First-principles data

one Nb atom on free-standing monolayer 1H-MoS2 with Nb in place of one Mo by HSE06+rVV10 on r2SCAN+rVV10 geometries (remark: not checked against measurements; a trap on the path costs more to leave; assumes that the spin changes freely) -> E_b for penetration through the sheet, from the landing site 2.41 eV
C substituting for Si at the coincidence interface of tetragonal MoSi₂(110) with N-terminated TiN(111), 0.71 nm² of interface per solute atom, surface cell ratio 4:9, relative rotation 0.1°, residual TiN strain 0.9% / 0.6% by DFT-r2SCAN (remark: not checked against measurements; an idealized interface, with no sites tried inside the TiN) -> minimum segregation energy over all sites, relative to a substitutional site in bulk MoSi₂ (negative if bound) -1.97 eV
gas-phase dissociative electron attachment e⁻ + AsH(NEtMe)2 → As(NEtMe)2 + H⁻ by B2GP-PLYP-D3(BJ)//ωB97X-D3(BJ) (remark: not checked against measurements) -> reaction threshold energy from thermochemistry at 0 K 2.28 eV
am-SiO₂ with 4.1 F per nm² of surface, etch step (*O)SiF3 + Cl2(g) → *OCl + SiClF3(g) (Cl2 breaking the last Si-O back bond; once the site has reacted with 1 HF), one Si at the site coordinated before the step to F at 1.56, 1.56 and 1.57 Å and O at 1.60 Å, 1.45 nm² simulation cell by r2SCAN+rVV10 (remark: this method missed its lab check on barriers; a lower path may exist; one patch of a glass that a learned potential made; one site of one small amorphous model; the surface is metastable, as it has a lower form) -> activation energy from the adsorbed state 3.09 eV, saddle-point energy relative to the separated reactants 2.85 eV, reverse activation energy from the adsorbed products 1.80 eV, overall barrier including desorption (largest rise from any state to a later one) 3.09 eV
reaction cod* → cyclo[CH2CH2CHCHCH2CHCHCH]* + H* on Al/Cu-terminated θ-CuAl2(101), cod: 1,5-cyclooctadiene by optB88-vdW//rev-vdW-DF2 (remark: not checked against measurements) -> reaction energy with each species adsorbed separately 0.09 eV
the reaction CHCHC* → CHC* + CH* on Ni-terminated δ-Ni2Si(100) (axes b < a < c) precovered with 15.3 Si per nm², 1.05 nm² cell by harmonic transition-state theory on r2SCAN+rVV10//rev-vdW-DF2 (remark: the same calculation in rev-vdW-DF2 missed its lab check on clean surfaces' barriers; the surface itself rearranges) -> log₁₀ of the forward rate constant k_f (s⁻¹) at 200 °C -9.8, log₁₀ of the forward rate constant k_f (s⁻¹) at 300 °C -5.8, log₁₀ of the forward rate constant k_f (s⁻¹) at 400 °C -2.9, log10 k_b (s⁻¹ per site, unit coverages) at 300 °C -7.3
ordered Hf₀.₅Zr₀.₅O₂ (space group Pc), (La_Zr–Ga_Hf) defect complex, polar orthorhombic phase, Hf and Zr in alternate (001) planes, charge -1, spin 1/2, about C1 symmetry, nucleus: O with 2 Zr at 2.04 to 2.17 Å and 1 Hf at 2.13 Å, 2.58 Å from the atom with the most spin by DFT-HSE06 (remark: this charge is never the stable one) -> ¹⁷O A_iso -7.59 MHz, axial component of the ¹⁷O hyperfine tensor, (A∥ − A_iso)/2 -6.76 MHz, ¹⁷O quadrupole coupling constant 1.29 MHz, asymmetry parameter η 0.81, net unpaired spin inside the atomic Voronoi polyhedron 0.038 electrons, l = 0 projected spin population in the atom's PAW sphere 0.001 electrons
Ru (space group P63/mmc), N-S pair (interstitial N and S on Ru's site), 96-site supercell, 2.53 Å apart, sharing no host neighbours, N beside 5 Ru by DFT-r2SCAN (remark: not checked against measurements; the interaction reaches far, so further shells and periodic images may matter) -> binding energy (positive for attraction) 0.986 eV
Si–N bond cleavage by H₃PO₄ together with H₃O⁺ in the silicon nitride cluster model Si(OH)₂F-NHSiH₃ in aqueous solution, 3 more waters included explicitly, 1 mol dm⁻³ etchant with its components already associated, proceeds associatively by ωB97M-V/C-PCM//B3LYP-D4 (remark: this method missed its lab check; the change with temperature is unreliable; ωB97M-V's Si-N barriers are far below those from measured etch rates) -> lg(k/s⁻¹) per bond from Eyring theory at 80 °C and c(preassociated etchant) = 1 mol/L 6.8, lg(k/s⁻¹) per bond from Eyring theory at 160 °C and c(preassociated etchant) = 1 mol/L 6.0
free-standing (011) slab of polar orthorhombic (Pca21) HfO₂ with 8 cation layers, without surface passivation, polar axis along [001] by r2SCAN+rVV10 (remark: the same calculation in HSE06 missed its lab check; it may have no barrier to the lower form; only metastable; the k-mesh can miss a band edge) -> IP (bulk VBM, P⁺ surface) 5.32 eV, bulk-referenced IP on the negative side of the polarization 7.38 eV
reaction Si3H8* → SiH3SiH2SiH2* + H* on Si-terminated CoSi2(111) precovered with 2.7 Me-amd per nm², 1.49 nm² cell, Me-amd: N,N'-dimethylacetamidinate by RPBE//rev-vdW-DF2 (remark: the layer rearranges into a lower form than its reference; the layer has a lower arrangement that the search missed) -> transition-state energy relative to the separately adsorbed products 2.00 eV
TS1 structure on the aqueous-phase pathway for Si–Ge scission of Si(GeH₃)(OH)₂-GeH₃ (a molecular model of SiGe) by the OH⁻ anion, no further explicit waters, etchant at 1 mol/L, associative path; at this point: Si-O forms and H transfer by ωB97M-V/SMD//B3LYP-D4 -> Wiberg bond index of the Si–Ge bond to the leaving group 0.88, intrinsic atomic orbital partial charge on the central silicon atom 1.19 e, IAO-derived partial atomic charge on the Ge being displaced 0.13 e, Wiberg index for the partially formed Si-O bond 0.18
gas-phase conversion of InCl₃ to InBrCl₂ via protonolysis by HBr with release of HCl by PW6B95-D3(BJ)//ωB97X-D3(BJ) (remark: the same calculation in ωB97M-V missed its lab check on activation energies; the saddle lies below the separated products) -> 298 K activation enthalpy for the singlet channel measured from the separated-reactant asymptote -19.8 kJ/mol
HCl attack on a GaCl₂(H₂O)-OGa(OH)₂(H₂O) cluster representing Ga₂O₃ with Ga–O bond rupture in aqueous medium, 3 extra explicit H2O, [preassociated etchant] = 1 M, via initial coordination of the entering group to the metal by B3LYP-D4/C-PCM (remark: this method missed its lab check; the metal has fewer neighbors than in many solids, so may react far more easily than its film; the metal may hold too few waters; ωB97M-V's barriers on metals are below measured ones; forms with a further bridge, which can be much lower, were left out) -> Gibbs free energy at 25 °C of the upper point relative to the lower point (points taken from the ωB97M-V barrier) 29.8 kJ/mol
H-substituted TaSi₂(10-12) (Si-terminated, one Si → H, site depth 0.4 Å), H at the vacancy edge, cost of creating the vacancy included by RPBE on rescaled rev-vdW-DF2 geometries (remark: the same calculation in rev-vdW-DF2 missed its lab check on pure metals) -> E_subst(H_Si) relative to ½ H₂(g) and Si(s) 0.42 eV, E_segr from a like site at 4.2 Å depth to this site (negative if exothermic) -2.00 eV
zincblende carborundum, Siᵢ, 3C polytype, charge +3, spin 1/2, about C3v symmetry, nucleus: Si with 4 C at 1.81 to 2.01 Å and 1 Si at 2.40 Å, 2.4 Å from the atom with the most spin, mean of 3 alike by DFT-HSE06 (remark: the cell is far too small for this state; the isotropic part lacks core polarization) -> eigenvalue of A(²⁹Si) closest to zero -3.15 MHz, ²⁹Si hyperfine parameter A_2 (principal values ordered by magnitude) -3.15 MHz, largest-magnitude principal value of the ²⁹Si hyperfine tensor -11.5 MHz
V_Si on Pd₂Si(11-20) (Fe₂P prototype, Pd termination), unreconstructed surface, lowest-energy termination by DFT-r2SCAN (remark: this method missed its lab check on pure metals' adatoms; its lowest form is Pd vacancy plus Pd on Si's site; a lower path may exist; this ideal face wouldn't be stable in equilibrium; the crystal distorts easily, so it may depend on the cell) -> migration barrier parallel to [001] 0.71 eV, E_f + E_m, diffusion ∥ [001], stoichiometric, 300 °C 1.59 eV, migration energy in the [001] direction referenced to the lowest metastable state on the path 0.51 eV, TS energy along [001] relative to the unreconstructed defect 0.45 eV, energy barrier to migration at right angles to [001] 1.25 eV, sum of formation and migration energies for diffusion across [001], stoichiometric composition at 300 °C 2.13 eV
stack of 6 MoS₂ monolayers in AbA/BcB/AbA/BcB/CaC/AbA order from the bottom, sites labeled bottom to top, uppercase for anions and lowercase for cations by rev-vdW-DF2 (remark: not checked against measurements) -> electrostatic potential offset of layer 2 relative to layer 1 (averaged over each layer's atoms, layers labelled from the bottom) -51.4 mV, electrostatic potential offset of layer 3 relative to layer 2 (averaged over each layer's atoms, layers labelled from the bottom) 60.6 mV, electrostatic potential offset of layer 4 relative to layer 3 (averaged over each layer's atoms, layers labelled from the bottom) -62.2 mV, electrostatic potential offset of layer 5 relative to layer 4 (averaged over each layer's atoms, layers labelled from the bottom) -63.4 mV, electrostatic potential offset of layer 6 relative to layer 5 (averaged over each layer's atoms, layers labelled from the bottom) -71.6 mV
surface Si vacancy on Si-terminated LaSi₂(101) (ThSi₂ structure), unreconstructed by PBEsol + transition-state theory with r2SCAN vibrations (remark: the same calculation in r2SCAN missed its lab check on pure metals' adatoms; its lowest form is 2 × Si vacancy plus Si adatom; a lower form of the defect may exist; may not be converged with the cell's size; another, rearranged cut of this plane is lower; this ideal face wouldn't be stable in equilibrium) -> log10 of the surface-defect hopping diffusivity in cm²/s at 300 °C, parallel to [010] -14.2
short-circuited Ag(111)/ZrO₂(111)/Ag(111) capacitor with the film in the ferroelectric Pca2_1 phase, 6 cation planes thick, fcc Ag strained to fit the film, abrupt single-domain model, polarization counted from cubic fluorite, at the interface that the polarization points away from by r2SCAN+rVV10 (remark: not checked against measurements; the electrode is strained by up to 6.2%) -> interfacial separation (outermost film cations to first electrode plane) 3.28 Å, buckling of the interfacial electrode plane 0.28 Å, Q_Bader/A of the electrode's nearer half 0.95 e/nm², Bader atomic charge averaged over the film's outermost O atoms -1.30 e, Δz_max of the film's O beyond its outermost cations 1.12 Å
β-gallia (space group C2/m), W_Ga, on the octahedral Ga site, q = +2, 1 unpaired e⁻, free-carrier scattering neglected, N_d = 1×10²⁰ cm⁻³, averaged over directions by HSE06 (partly with r2SCAN force constants) + T-matrix and Boltzmann transport (remark: the same calculation in r2SCAN missed its lab check on dopants that give free carriers; the defect's scattering is probably a little low; leaves out scattering by the defect's spin or reorientation) -> lattice thermal conductivity κ_L at 300 K including only the force-constant perturbation of the defect 14.3 W m⁻¹ K⁻¹
Si2N2O (space group Cmc21), C on N's site, net spin 1 μB at charge 0 and 0 μB at charge -1 by DFT-HSE06 -> ΔQ (0/-1) 1.20 amu^½ Å, maximum ionic displacement between the 0 and -1 charge states 0.12 Å
reactant complex of the gas-phase oxygen transfer NbHCp2 + N2O → NbH(O)Cp2 + N2, total spin 1 by ωB97X-D3(BJ) -> N–O distance (bond broken in the reaction) 1.38 Å, MBO of the N–O bond that breaks in the reaction 0.95, Nb-O bond distance (bond that forms during the reaction) 2.09 Å, Mayer bond index of the Nb-O bond that the reaction creates 0.64
Ge(111), with one H on each top Ge atom, after adsorbing 3.2 HCl per nm², 1.25 nm² cell by HSE06//r2SCAN+rVV10 (remark: a rebuilt layer, which a real surface needn't reach; r2SCAN+rVV10 missed its lab check on level shifts) -> highest occupied energy level in the top half of the slab with respect to vacuum -5.31 eV, E_CBM − E_vac for the slab's top half -4.00 eV
TS for ligand exchange between Ta(CH₃)₃Cl₂ and SiH₃N(CH₃)₂ in the gas phase giving Ta(N(CH₃)₂)(CH₃)₂Cl₂ + SiH₃CH₃, singlet pathway by ωB97X-D3(BJ) -> breaking Ta–C bond length 2.41 Å, Ta–C Mayer BO (bond being broken) 0.52, breaking Si–N bond length 1.87 Å, Si–N Mayer BO (bond being broken) 0.75, length of the forming Ta–N bond 2.23 Å, MBO(Ta···N) for the bond being formed 0.56
free monolayer of h-BN, recoil ejection of B from the surface, kick along the outward normal to the B atom, which has 3 B-N bonds to the surface and is outermost, 4.06 nm² cell at 0 K by r2SCAN molecular dynamics (remark: from the kinematics of one elastic head-on hit from behind, so not a sputtering threshold) -> He ion energy at which the maximum energy transfer equals the threshold recoil energy 25.0 eV, Ne ion energy at which the maximum energy transfer equals the threshold recoil energy 21.7 eV, Ar ion energy at which the maximum energy transfer equals the threshold recoil energy 29.4 eV, Kr ion energy at which the maximum energy transfer equals the threshold recoil energy 48.7 eV, Xe ion energy at which the maximum energy transfer equals the threshold recoil energy 70.2 eV, minimum incident electron energy to transfer the threshold recoil energy 89.4 keV
HfSiO4 (space group I41/amd), Cd on Hf's site, in the growth that favours it most, with chemical potentials relative to the elements of -1.59 eV for Cd and -9.37 eV for Hf by r2SCAN with HSE06 band edges + a polaron self-interaction correction (remark: not checked against measurements) -> formation energy E_f of the defect with charge -1 for a Fermi level at the top of the valence band 5.84 eV
single-layer WSe₂, one impact of a neutral 5 eV O atom, at normal incidence, lateral offsets 0.51 Å from Se at the top and 1.48 Å from W 1.7 Å down from the top, surface at 0 K by r2SCAN molecular dynamics (remark: not checked against measurements; one trajectory, not a mean) -> N_broken (slab bonds, final) 0.00
bare (10-10) β-Si₃N₄, surface Si atom (bonded to 4 N; 0.6 Å below the adsorbate-free surface's top heavy atom) beside intact adsorbed aniline, coverage = 0.76/nm2 by r2SCAN+rVV10 (remark: at best metastable, as a reacted form is lower; a bond of the surface opens) -> shortest Si–N bond length 1.68 Å, longest Si–N bond length 2.06 Å
polar orthorhombic HfO₂ (space group 29) with cation-site In at 6.25% and compensating O vacancies on 1.56% of the O sublattice, (001) epitaxial film, biaxial strain of +2%, alloy modelled by one Hf₃₀In₂O₆₃ SQS, spatially uniform switching where the spacer layers turn polar and the polar layers turn into spacers by r2SCAN+rVV10 (remark: not checked against measurements; the path passes a structure below both polar states) -> ferroelectric switching barrier 24.0 meV per formula unit
one B atom on free-standing pristine monolayer 1H-WS2 by r2SCAN+rVV10 (remark: barely checked against measurements; a lower state that displaces an atom of the sheet isn't counted) -> binding energy at the most stable site (relative to the free atom, positive if bound) 2.06 eV
reaction Ir(MeCp)(chd)* → Ir(chd)* + (MeCp)* on Ir(111) precovered with 5.6 CO per nm², 1.61 nm² cell, chd: 1,3-cyclohexadiene by harmonic transition-state theory on rev-vdW-DF2 (remark: this method missed its lab check on clean surfaces' barriers; DFT didn't follow the whole path) -> log10 k_b (s⁻¹ per site, unit coverages) at 300 °C -17.1